{"compound": "monoclinic Sc₄SiO₈", "space_group": "C2/m, no. 12", "method": "r²SCAN", "mean first-shell distance ⟨R⟩ for the Sc site [Å]": 2.123}
{"compound": "rhombohedral Sc₃SbSTe₅", "space_group": "R3m, no. 160", "method": "r2SCAN+D3(BJ)", "remark": "doubtful: the result may have an error that comes from the set-up or the analysis", "mean first-shell distance ⟨R⟩ for the Sc site [Å]": 2.848}
{"compound": "monoclinic Sc₆S₂Se₂Te₅", "space_group": "C2/m, no. 12", "method": "r2SCAN+D3(BJ)", "mean first-shell distance ⟨R⟩ for the Sc site [Å]": 2.785}
{"compound": "Sc2OIBr", "space_group": "C2/m", "method": "r2SCAN+D3(BJ)", "mean first-shell distance ⟨R⟩ for the Sc site [Å]": 2.119}
{"compound": "monoclinic Sc₄S₄TeSe", "space_group": "C2/m, no. 12", "method": "HSE06+D3", "mean first-shell distance ⟨R⟩ for the Sc site [Å]": 2.568}